Compound, Symmetry, System, Theory, Remark, Result
HfTiO4, P2/c, "(001) surface, 7.6 Å film", PBE, -, mean NN distance 1.914 Å; geometric slab thickness excluding atomic radii 6.787 Å; minimum nearest-neighbour distance 1.790 Å
Hf2CSn MAX phase, -, "neutral vacancy on the Hf sublattice, 32-atom cell", PBEsol, -, density of states N(E) averaged over approximately EF ± 0.4 eV 0.305 states/eV per atom
Ni2Cu3, C2/m, "(001) surface, 5.3 Å film", PW91, -, magnetization M 0.2 μB/atom
TiNbO4, No. 119, -, MACE-MPA-0 (machine-learned potential), -, average volume per atom 13 Å³/atom
WMoSe3Te, No. 156, "substitutional Br impurity at the Se site (site 1 of 3), 1 in 12", PBE, doubtful, total spin moment per cell 0.125 μ_B; highest spin magnetic moment among all atomic sites 0.044 μ_B
MgHg2 (101) surface, No. 139, 10.5 Å film, PBEsol, -, electron work function 4.2 eV
Pb2ZrTiO6, Imm2, -, PBE, -, formation energy -2.4 eV per atom
1T-TiSe2, -, "two-dimensional crystal, 2 layers", r2SCAN+D3(BJ)-ATM, -, cleavage energy 0.3 J m-2